DFT results

* reactant complex of the gas-phase oxidative addition Ru(dmbd)(CO)2 + Si2H6 → Ru(SiH3)2(dmbd)(CO)2, singlet; dmbd: 2,3-dimethylbutadiene: PW6B95-D3(BJ)//ωB97X-D3(BJ) (remark: not checked against measurements) 298 K enthalpy referenced to the isolated reactants -105.8 kJ/mol
* amorphous InGaZnO4, O atom (bonded to 1 In, 1 Ga and 1 Zn; 3.04 Å from the defect) at interstitial H (charge -1; as a hydroxyl; nearest metals Zn at 2.3 Å, Ga at 2.5 Å, Zn at 2.8 Å, Ga at 2.9 Å and Ga at 3.2 Å): LAK on r2SCAN geometries (remark: such values missed their lab check; a learned potential made the glass; it may ionize in a larger cell; metals trap two of the electrons, and in HSE06 such forms are almost never as stable as charge +1; includes a lasting rearrangement of the glass) C_Q (e²qQ/h) of ¹⁷O 5.01 MHz
* amorphous MoO3, OH coverage 4.1 nm⁻² (native MoOx model), reaction OH* + AcOH → OAc* + H2O (AcOH = acetic acid), supercell area 1.46 nm², p_gas = 10 Pa: transition-state theory on HSE06-D3(BJ)//r2SCAN+rVV10 (remark: r2SCAN+rVV10 missed its lab check on sticking probabilities; a lower path may exist; one patch of a glass that a learned potential made) Arrhenius parameter Ea for the rate constant from the adsorbed state at 250 °C 0.56 eV, log10 of the rate constant from the adsorbed state in s⁻¹ at 250 °C 6.9, base-10 logarithm of the reverse rate coefficient in s⁻¹ at 250 °C 11.9, decadic logarithm of the reaction probability per incident molecule at 250 °C -2.8
* the reaction MoOBr* → MoO* + Br* on Mo(111): RPBE//rev-vdW-DF2 (remark: this method puts whole depositions too far uphill) reaction energy E_rxn, non-interacting separate adsorbates -0.15 eV
* Ru(10-11) with adsorbed cyclo-CCH(O)CH2CH2CHCH: r2SCAN+rVV10//rev-vdW-DF2 (remark: the same calculation in rev-vdW-DF2 missed its lab check) formation energy referenced to gas-phase H2O, CH4 and H2 4.98 eV
* a 3-atom Ru cluster on α-cristobalite SiO2(101) with 4.9 F per nm², lowest flat-lying form: r2SCAN+rVV10 minimum Ru-Ru interatomic distance in the cluster 2.31 Å, nearest-neighbour distance to surface F 2.15 Å, net Bader charge of the cluster 0.33 e, μ_spin(cluster), Hirshfeld 6.0 μB, cluster–substrate binding energy excluding the relaxation of the detached cluster (positive = bound) 1.13 eV
* diamond cubic Si, substitutional tin neighboring hydrogen at an interstitial site, total spin moment of 0 μB in the +1 charge state and 1 μB in the 0 charge state, with a metastable structure in the +1 charge state: DFT-r2SCAN (remark: one charge is never the lowest (negative U); one charge would lose its carrier to a band; from an extrapolated curve; such barriers missed their lab check, and real ones can be far lower) classical electron capture barrier at charge +1 from the configuration coordinate diagram 1.92 eV
* freestanding (001)-oriented monoclinic HfO2 (P21/c) thin film with a thickness of 6 cation layers, H2O adsorbed on both faces, 2 per 26 Å² on each: r2SCAN+rVV10 (remark: not checked against measurements; sensitive to the arrangement of H; the k-mesh can miss a band edge) average bulk-based EA of the two surfaces 1.73 eV
* am-Al2O3 with a surface OH concentration of 7.2 per nm², C atom (bonded to H, C and N; 2.2 Å above the adsorbate-free surface's top heavy atom) of intact adsorbed imidazole, surface coverage 0.90 nm⁻²: r2SCAN ΔSCF on r2SCAN+rVV10 geometries (remark: one small patch, and a learned potential made the glass; the surface is metastable, as it has a lower form) C 1s core-level binding energy (CLBE, from the surface's pre-adsorption vacuum level, aligned to one measured peak) 291.90 eV
* amorphous 4:2:3 indium-gallium-zinc oxide, Zn atom (bonded to 4 O; 2.00 Å from the defect) at an O vacancy (charge +2; the missing O was bonded to 2 In, 1 Ga and 1 Zn; nearest metals Zn at 2.0 Å, In at 2.2 Å, Ga at 2.3 Å, In at 2.6 Å and Zn at 3.1 Å): DFT-r2SCAN (remark: such values missed their lab check; a learned potential made the glass) QCC C_Q for Zn-67 18.4 MHz, EFG tensor asymmetry 0.37
* freestanding (011)-oriented monoclinic Hf0.5Zr0.5O2 (P21/c) thin film with a thickness of 8 cation layers, Hf/Zr alternating plane by plane, after adsorption of 1 H2O per side per 38 Å² cell: LDA on r2SCAN+rVV10 geometries (remark: the same calculation in r2SCAN+rVV10 missed its lab check) surface formation energy (mean of both faces, relative to the crystal and free H2O at 0 K) 0.75 J m-2, mean H2O uptake energy per molecule, relative to the adsorbate-free film (negative if downhill) -2.367 eV